RPBE//rev-vdW-DF2 gives RuF3* dissociation to RuF2* + F* at the (0001) surface of ruthenium (remark: this method puts whole depositions too far uphill) a reaction energy (each species adsorbed separately) of -0.04 eV.

optB88-vdW//rev-vdW-DF2 gives loss of one I atom from adsorbed SiBr3I to the surface, forming SiBr3* and I*, on Si-terminated TaSi2(10-12) (remark: not checked against measurements; the surface itself rearranges) a reaction energy (each species adsorbed separately) of -1.54 eV.

r2SCAN+rVV10//rev-vdW-DF2 predicts that the splitting of surface-bound BF into adsorbed boron and fluorine atoms on Mo(110) (remark: not checked against measurements) has a reaction energy (each species adsorbed separately) of 0.20 eV.

r2SCAN on r2SCAN+rVV10 geometries predicts that the reaction Si-C + H2O → Si-OH + H-C of one molecule with one Si-C bond in hydrogenated amorphous silicon carbide (a-SiC:H, 42 at.% H, Si40C44H60 cell) (at one 1.91 Å bond picked for a low product, with the attacked Si bonded to 1 H and 3 C, and the leaving C to 1 H and 3 Si at angles of 101°, 103° and 131° to the bond) (remark: the same calculation in r2SCAN+rVV10 missed its lab check on reaction energies; the glass is a bond-switching model) has a reaction energy (from the free gas and the empty glass, negative if favourable) of -1.51 eV.

ωB97M-V//r2SCAN+rVV10 gives the reaction O-H* + MoO2Cl2 → O-MoO2Cl* + HCl at a full inhibitor layer of (3-aminopropyl)triethoxysilane (bound by APTES + H* → SiC7H18NO2* + C2H6O; 1.4 per nm²) on amorphous SiO2 surface with an OH density of 4.1 nm⁻² (lateral cell area: 1.45 nm²) (remark: not checked against measurements; one patch of a glass that a learned potential made; the slab has a lower form) a reaction energy (from the separated reactants to the adsorbed products) of -0.16 eV.

optB88-vdW//rev-vdW-DF2 predicts that the elementary step TiH(CH3)Cl2* → Ti(CH3)Cl2* + H* on the Al-terminated (110) surface of γ-TiAl (remark: this method puts whole depositions too far uphill) has a reaction energy (each species adsorbed separately) of 0.04 eV.

r2SCAN on r2SCAN+rVV10 geometries gives the reaction P=O + NH3 → P(NH2)-OH of one molecule with one P=O bond in PSG with a 1:8 P:Si atomic ratio (modeled as Si32P4O74) (for a typical P=O bond of 1.46 Å, d(P–O) = 1.46, 1.55, 1.57, 1.57 Å at the attacked P, doubly bonded O coordinated to 1 P) (remark: the same calculation in r2SCAN+rVV10 missed its lab check on reaction energies; the glass is a bond-switching model) a reaction energy (from the free gas and the empty glass, negative if favourable) of 0.76 eV.

optB88-vdW//r2SCAN+rVV10 predicts that the reaction tBuCOOH → O2CtBu* + H* (by O-H scission, opening one of the surface's Si-N bonds; tBuCOOH = pivalic acid) on a-Si3N4 with 4.3 NH2/nm² and 4.3 NH/nm² (lateral cell area: 1.16 nm²) (remark: not checked against measurements; its edge-sharing tetrahedra may be unusually reactive; one patch of a glass that a learned potential made; the slab has a lower form) has a reaction energy (from the separated reactants to the adsorbed products) of -1.48 eV.

RPBE//rev-vdW-DF2 gives the reaction BF3* → BF2* + F* on Ir(211) (remark: not checked against measurements) a reaction energy (each species adsorbed separately) of 0.24 eV.

r2SCAN+rVV10 gives the reaction Ru(EtCp)(NC4H4) → C11H12NRu* + H* (by C-H scission; Ru(EtCp)(NC4H4) = (ethylcyclopentadienyl)(pyrrolyl)ruthenium) on bare Cu(111) surface (lateral cell area: 0.88 nm²) (remark: not checked against measurements) a reaction energy (from the separated reactants to the adsorbed products, with the surface annealed) of -1.42 eV.

r2SCAN+rVV10 gives the reaction MoCl5 → MoCl4* + Cl* at a full inhibitor layer of bis(dimethylamino)dimethylsilane (bound by SiMe2(NMe2)2 + H* → SiC4H12N* + C2H7N; 1.7 per nm²) on amorphous HfO2 surface with an OH density of 6.7 nm⁻² (lateral cell area: 1.19 nm²) (remark: not checked against measurements; a surface atom is drawn up, over an unknown barrier; one patch of a glass that a learned potential made) a reaction energy (from the separated reactants to the adsorbed products) of -2.18 eV.

optB88-vdW//rev-vdW-DF2 predicts that the surface reaction RhCl(PF3)2(ads) + AlI3(ads) → Rh(PF3)2(ads) + AlClI3(ads) on Al/Rh-terminated RhAl(110) (remark: this method puts whole depositions too far uphill) has a reaction energy (each species adsorbed separately) of -0.51 eV.

r2SCAN+rVV10 predicts that the reaction Cl* + H* → HCl(g) (recombinative desorption) at two neighbouring rebonded atoms at a step's foot (Ge-Cl and Ge-H) on otherwise bare Si(001)-2×1 surface with rebonded SB-type steps (4.73 nm² slab cell) (remark: not checked against measurements; a structure isn't fully relaxed; the steps were kept buckled, though a level form with spins is lower in some methods) has a reaction energy (to the separated products) of 2.13 eV.

optB88-vdW//rev-vdW-DF2 predicts that the reaction Co(Me-amd)2* + H* → Co(Me-amd)* + HMe-amd* on Co/Si-terminated CoSi(100) (HMe-amd: N,N'-dimethylacetamidine, Me-amd: N,N'-dimethylacetamidinate) (remark: this method puts whole depositions too far uphill) has a reaction energy (each species adsorbed separately) of 0.34 eV.

r2SCAN+rVV10//rev-vdW-DF2 gives the elementary step cyclo[CH2CH2CHCHCH]* → c-C5H6* + H* on the silicon-terminated CoSi2(111) surface (remark: not checked against measurements) a reaction energy (each species adsorbed separately) of 0.07 eV.

r2SCAN+rVV10//rev-vdW-DF2 gives the reaction Hf(N(CH3)2)2(NH2)* → Hf(HN(CH3)2)(N(CH3)2)(NH)* on Hf/N-terminated HfN(100) (remark: this method puts whole depositions too far uphill; the program warned about an electronic state) a reaction energy (each species adsorbed separately) of 0.53 eV.

RPBE//rev-vdW-DF2 predicts that the elementary step CH3CHC* → CH3CC* + H* at the Al/Co-terminated (110) surface of CoAl (remark: not checked against measurements) has a reaction energy (each species adsorbed separately) of -0.10 eV.

RPBE//rev-vdW-DF2 predicts that the reaction Ti(N(CH3)2)2(C2H5)Cl* + H* → Ti(N(CH3)2)2Cl* + C2H6* on Al-terminated Al3Ti(110) (remark: this method puts whole depositions too far uphill) has a reaction energy (each species adsorbed separately) of -1.51 eV.

r2SCAN+rVV10//rev-vdW-DF2 gives the elementary step HCHO* → HCO* + H* at the Ni/Si-terminated (111) surface of NiSi (remark: not checked against measurements) a reaction energy (each species adsorbed separately) of -0.21 eV.

rev-vdW-DF2 on r2SCAN+rVV10 geometries gives the reaction C=C + HF → C(F)-CH of one molecule with one C=C bond in amorphous hydrogenated carbon (a-C:H) containing 36 at.% hydrogen (C96H54 model) (at one 1.35 Å bond picked as typical, with the attacked C bonded to 3 C, and the double bond's other C to 1 H and 2 C at angles of 120° and 124° to the bond) (remark: the same calculation in r2SCAN+rVV10 missed its lab check on reaction energies; the glass is a bond-switching model) a reaction energy (from the free gas and the empty glass, negative if favourable) of 0.00 eV.

r2SCAN+rVV10//rev-vdW-DF2 predicts that Mo(NH)Br* rearrangement to Mo(HBr)N* over Mo/N-terminated β-Mo2N(001) (remark: this method puts whole depositions too far uphill) has a reaction energy (each species adsorbed separately) of 2.54 eV.

r2SCAN+rVV10//rev-vdW-DF2 gives the reaction SiH3CH3* → SiH2CH3* + H* on Si-terminated TiSi(210) (axes b < c < a) (remark: not checked against measurements) a reaction energy (each species adsorbed separately) of -0.18 eV.

r2SCAN+rVV10 predicts that the reaction BCl3 → BCl2* + Cl* (opening one of the surface's Si-Si bonds) on Si(100) (2×1) reconstructed surface with every dimer atom capped by one H (lateral cell area: 1.18 nm²) (remark: not checked against measurements) has a reaction energy (from the separated reactants to the adsorbed products, with the surface annealed) of -0.18 eV.

rev-vdW-DF2 gives the conversion of adsorbed CH3CH(CH3)NCH and adsorbed oxygen into adsorbed CH3CH(CH3)NC and adsorbed OH on Ni(111) (remark: not checked against measurements) a reaction energy (each species adsorbed separately) of 0.04 eV.

optB88-vdW//rev-vdW-DF2 predicts that PF3_ads → PF2_ads + F_ads on silicon-terminated tetragonal MoSi2(112) (remark: not checked against measurements) has a reaction energy (each species adsorbed separately) of -1.32 eV.

optB88-vdW//r2SCAN+rVV10 gives the reaction Ru(EtCp)2 → C14H17Ru* + H* (by C-H scission, with the H going to the surface's N; Ru(EtCp)2 = bis(ethylcyclopentadienyl)ruthenium) on bare (100) face of TiN (lateral cell area: 1.16 nm²) (remark: not checked against measurements) a reaction energy (from the separated reactants to the adsorbed products) of -0.28 eV.

optB88-vdW//rev-vdW-DF2 gives Al(C2H5)3* → Al(C2H5)2* + C2H5* on Al/Ir-terminated IrAl(110) (remark: this method puts whole depositions too far uphill; a bond is so stretched that an adsorbate may be little more than its pieces) a reaction energy (each species adsorbed separately) of -0.36 eV.

RPBE//rev-vdW-DF2 gives HCl* + O* → OH* + Cl* on an Al/Ni-terminated NiAl(110) slab (remark: not checked against measurements) a reaction energy (each species adsorbed separately) of -0.48 eV.

rev-vdW-DF2 gives the reaction Al(dmap)Cl2* → Al(dmap)Cl* + Cl* on Al-terminated θ-CuAl2(001) (dmap: 1-dimethylamino-2-propoxide) (remark: this method puts whole depositions too far uphill) a reaction energy (each species adsorbed separately) of 0.09 eV.

RPBE//rev-vdW-DF2 gives SiH2Cl* dissociation to SiHCl* + H* at the (211) surface of rhodium (remark: not checked against measurements; a bond is so stretched that an adsorbate may be little more than its pieces) a reaction energy (each species adsorbed separately) of -0.32 eV.

optB88-vdW//rev-vdW-DF2 gives the elementary step SiBr3N(CH3)2* + * → N(CH3)2* + SiBr3* on tetragonal WSi2(112) with Si termination (remark: not checked against measurements) a reaction energy (each species adsorbed separately) of -1.09 eV.

r2SCAN+rVV10 predicts that the etch step *TaBr3 + *Br → TaBr4(g) (the Ta is an adatom, and takes Br from the terrace) on Ta(110) with a terrace Br coverage of 3.3 nm⁻² (lateral cell area of 1.23 nm²) (remark: not checked against measurements) has a reaction energy (to the adsorbed product in its lowest form found) of 0.29 eV.